Simulation summary

r2SCAN+rVV10 gives Cd4SeS3 in Pmn2_1 a ΔE(VB1–VB2) of 0.00 eV.
r2SCAN+rVV10 predicts that KCuCl4 in P21/c has a ΔE(VB1–VB2) of 0.00 eV.
DFT-r2SCAN gives Ta2CoIrGe2 in Pm a ΔE(VB1–VB2) of 0.00 eV.
r2SCAN+rVV10 gives In4SnSe4 in Pa-3 a ΔE(VB1–VB2) of 0.00 eV.
r2SCAN+rVV10 predicts that LiSrTeBr in R-3m has a ΔE(VB1–VB2) of 0.00 eV.
DFT-r2SCAN gives In3O3(PO4) in R3m a ΔE(VB1–VB2) of 0.03 eV.
DFT-r2SCAN predicts that Ba4Zr3O10 in I4/mmm has a ΔE(VB1–VB2) of 0.00 eV.
DFT-r2SCAN gives Na2Zn(PO4)(OH) in P2_1/c a ΔE(VB1–VB2) of 0.00 eV.
DFT-r2SCAN predicts that Mg4CdS5 in I-4m2 has a ΔE(VB1–VB2) of 0.00 eV.
r2SCAN+rVV10 predicts that CH8N3O4PS in C2/c has a ΔE(VB1–VB2) of 0.00 eV.
DFT-r2SCAN gives NaAcTe2O8 in I-4 a ΔE(VB1–VB2) of 0.00 eV.
DFT-r2SCAN gives La2Cu2O2SeS in P4mm a ΔE(VB1–VB2) of 0.00 eV.
r2SCAN+rVV10 predicts that Li2BeBr4 in I-42m has a ΔE(VB1–VB2) of 0.06 eV.
r2SCAN+rVV10 gives Li3InBr6 in C2/c a ΔE(VB1–VB2) of 0.01 eV.
r2SCAN+rVV10 predicts that MgSb4Te7 in P-3m1 has a ΔE(VB1–VB2) of 0.26 eV.
r2SCAN+rVV10 predicts that C18H19N in C2 has a ΔE(VB1–VB2) of 0.01 eV.
DFT-r2SCAN predicts that KH2PO4 in P2_1/c has a ΔE(VB1–VB2) of 0.00 eV.
r2SCAN+rVV10 predicts that UOCl4 in I4/m has a ΔE(VB1–VB2) of 0.07 eV.
r2SCAN+rVV10 gives CsAgCu2Cl4 in I222 a ΔE(VB1–VB2) of 0.59 eV.
r2SCAN+rVV10 gives RhTeBr in P3m1 a ΔE(VB1–VB2) of 0.55 eV.
r2SCAN+rVV10 gives CsTlHgBr4 in P2_1/m a ΔE(VB1–VB2) of 0.00 eV.
r2SCAN+rVV10 predicts that Sr3CdBr8 in C222 has a ΔE(VB1–VB2) of 0.00 eV.
DFT-r2SCAN predicts that CsKNaF3 in P2_1/m has a ΔE(VB1–VB2) of 0.00 eV.
DFT-r2SCAN predicts that pyrochlore Cd2Ta2O7 has a ΔE(VB1–VB2) of 0.00 eV.
r2SCAN+rVV10 predicts that C15H14Br2O4 in P-1 has a ΔE(VB1–VB2) of 0.04 eV.
DFT-r2SCAN gives CsCuSc2S4 in Cmcm a ΔE(VB1–VB2) of 0.00 eV.
DFT-r2SCAN predicts that AlPO4 in P2_1 has a ΔE(VB1–VB2) of 0.06 eV.
r2SCAN+rVV10 predicts that Ga2TeSe2 in Cc has a ΔE(VB1–VB2) of 0.26 eV.
r2SCAN+rVV10 predicts that C6H8N4S in C2/c has a ΔE(VB1–VB2) of 0.00 eV.
r2SCAN+rVV10 gives Tl2BeCl4 in P21/m a ΔE(VB1–VB2) of 0.00 eV.
DFT-r2SCAN gives LaBi2O4Cl in P4/mmm a ΔE(VB1–VB2) of 0.26 eV.
r2SCAN+rVV10 predicts that RbLuMgS3 in Cmcm has a ΔE(VB1–VB2) of 0.00 eV.